Computed values

[r²SCAN+rVV10] freestanding MgO thin film with (100) surfaces and 7 cation layers derived from the Fm-3m rocksalt structure, 3×3, bare, 1 Ba for Mg per cell (79 Å²), dopants in the cation layer just beneath the outermost one (remark: not checked against measurements): dopant-induced mean bond-vector change of cation layer 7 (layers counted from the face near the dopants) = 0.00 Å